crystal  space group  case  method  remark  result  experimental value
GdAlO₃ (gadolinium aluminate)  #167  -  GGA-PBEsol  -  maximum local spin moment 6.866 Bohr magnetons  GdAlO3 (Pnma): ordered moment 6.1 μB (for Gd, below 0.83 of the Néel temperature, neutron diffraction)
YAgTe₂  #10  -  GGA-PBEsol  -  lowest zone-centre optic mode frequency (negative when imaginary) 33.60 cm-1  -
Rb₂TlI₃  #71  -  GGA-PBEsol  without LO-TO splitting  top zone-centre optical mode 89 cm-1  -
ZnIn₃AsTe₄  #1  -  GGA-PBEsol  without LO-TO splitting  top zone-centre optical mode 221 cm-1  -
Sr₃CaRuN₄  #1  -  r²SCAN  -  formation energy from the elements -0.62 eV/atom  -
CaMg5Bi4  P-3m1  -  r²SCAN  -  lowest zone-centre optic mode frequency (negative when imaginary) 33.68 cm-1; average lattice thermal conductivity at 300 K 1.331 W/(m·K); κ_L perpendicular to c at 300 K 1.278 W/(m·K); c-axis κ_lat at 300 K 1.437 W/(m·K); κ_l,avg (300 K, no isotope scattering) 1.340 W/(m·K)  -
Co2IrZn  P4/mmm  -  GGA-PBEsol  -  longitudinal sound velocity v_l (polycrystalline) 4.928 km s⁻¹; polycrystalline transverse sound velocity 2.345 km s⁻¹; Θ_D (elastic) 342.0 K  -
Sn5GeSi3C  Cm  -3% biaxial strain in the (001) plane  HSE  -  DOS within ~0.2 eV of E_F 0.040 states/eV per atom; strain energy per atom 18.57 meV/atom; mean biaxial stress (tension positive) -4.144 GPa  -